* rhombohedral Ca1 Hf4 S8 (R-3m, no. 166), W_Hf (site 1 of 2), 1 in every 8 substituted: DFT (LDA) electronic DOS in a window of about ±0.4 eV centered on the Fermi energy 0.313 states/eV per atom